yavapaiite-type BaZrP2O8, Vac_O^{×} (site 1 of 3), 36-atom supercell | HSE06 | calculated width of the largest electronic gap close to E_F 4.604 eV | calculated E_gap (HOMO-LUMO) 4.604 eV
RuPdSi4 (R-3m), N_i^{×}, 24-atom supercell, referenced to the pure elements | r2SCAN | defect formation energy -0.02 eV